Computed values

cleavage of the Si-N bond in SiH(OH)2-NHSiH3 (a Si3N4 model cluster) by aqueous F⁻, 3 extra explicit H2O, [etchant] = 1 M, associative alternative to the lowest pathway found / r2SCAN-D4/SMD//B3LYP-D4 (remark: this method missed its lab check; ωB97M-V's Si-N barriers are far below those from measured etch rates) / Gibbs free energy barrier at 25 °C (largest rise from the reactants or any preceding minimum) 55.1 kJ mol⁻¹
thermal-mode ALD Ir on Ir(111) (precursor: IrCl3, co-reactant: HCOOH), doses: 10 Pa for 2 s then 100 Pa for 10 s, with 5 s purges / a mean-field microkinetic model on rev-vdW-DF2 (worse than guessing on published processes) (remark: this model missed its lab check; unlimited, CVD-like growth from an endless supply of gas; growth may be false, as a reactant would probably just condense) / net growth per cycle of iridium at a deposition temperature of 300 °C 26 atoms/nm² / net growth per cycle of iridium at a deposition temperature of 400 °C 1700 atoms/nm²
Ne–Zr pair (neutral atoms, isolated), lowest-energy state found, zero impact parameter, as a function of c.m. collision energy / scalar-relativistic PBE0 (remark: not checked against measurements) / distance of closest approach r_0 at E = 1 eV 2.030 angstrom / distance of closest approach r_0 at E = 3 eV 1.747 angstrom / distance of closest approach r_0 at E = 10 eV 1.460 angstrom / distance of closest approach r_0 at E = 30 eV 1.195 angstrom / distance of closest approach r_0 at E = 100 eV 0.903 angstrom / distance of closest approach r_0 at E = 300 eV 0.681 angstrom
the gas-phase dissociative ionization e⁻ + IrCp(C2H4)(CO) → Ir(C2H4)(CO) + Cp⁺ + 2 e⁻ / B2GP-PLYP-D3(BJ)//ωB97X-D3(BJ) (remark: not checked against measurements) / thermochemical threshold E_th(0 K) 12.61 eV